Calculated properties

Calculations on TKPP (K4P2O7) (space group P63/mmc, #194) with r2SCAN meta-GGA yield an energy of formation of -2.43 eV/atom. Experiment gives K4P2O7 (phase not stated) a formation enthalpy of -3202 kJ/mol, or -2.553 eV/atom.

With HSE06 with spin-orbit coupling where it matters, at 300 K, we obtain for MgAg2SiS4 (space group I-42m, #121) a density-of-states mass of the electrons in HSE06 of 0.26 mₑ.

With r2SCAN meta-GGA, we obtain for Ag2MgGeO4 (space group Pmn21) a net moment of 0.00 μB/atom.

With r2SCANh, we obtain for Y2CS (space group R-3m, #166) a volume of 19.0 Å³/atom.

Calculations on the (130) surface of LaAg4Ga2 (space group Cmmm) with DFT (PBEsol) yield a work function of 3.98 eV.

Calculations on Ba2Sb (space group I4/mmm) with r2SCAN+rVV10 yield a shear modulus of 17 GPa and a Young's modulus of 41 GPa.

With HSE06 hybrid DFT, we obtain for TlBi3O4Br2 (space group Amm2) a calculated least direct gap of 2.91 eV.

Calculations on OsSbTe (space group P21/c, #14) with strained cells' levels (r2SCAN, without spin-orbit coupling) yield an electrons' deformation potential of 3.1 eV.